AgSe3 (space group I4/mmm, #139) was studied in r2SCAN, where its ħω_p equals 7.69 eV, its rms Fermi velocity ⟨v_F²⟩^(1/2) equals 9.42 ×10⁵ m/s, its figure of merit ρ_0λ equals 8.83 ×10⁻¹⁶ Ω m², its minimum plasma frequency equals 7.49 eV, its maximum plasma frequency equals 7.78 eV and its ρλ along the most favorable axis equals 8.75 ×10⁻¹⁶ Ω m².
C7H16N6O3 (space group P-1) was studied in r²SCAN+rVV10, where its cell volume per atom equals 8.1 Å3/atom.
Li3AuGa2 (space group I41/amd, #141) was studied in r2SCAN, where its electronic DOS at the Fermi energy equals 0.25 per eV per atom.
Within r²SCAN+rVV10, C8H11Cl2O2PPd (space group P-1, #2) is found to have an electron DOS effective mass of 13 m_0, a CB effective density of states at room temperature of 1.2e+21 per cm³, an energy separation to the next conduction band of 0.14 eV, a density of states effective mass of holes of 27 m_0, an effective DOS N_v (T = 300 K) of 3.6e+21 per cm³ and an energy separation between the two highest valence bands of 0.01 eV.